DFT results

Crystal, Symmetry, Method, E_form [eV atom⁻¹]
Ir1 K1 Na1 O4, "C2/c, No. 15", r²SCAN+rVV10, -1.3
ordered K1.25Na0.75PtAs2, "Pmm2, No. 25", r²SCAN+rVV10, -0.6
Rb2 Te2, "Immm, No. 71", r²SCAN+rVV10, -1.0
B1 Rh1 Zr1, "P63/mmc, No. 194", r2SCAN meta-GGA, -0.6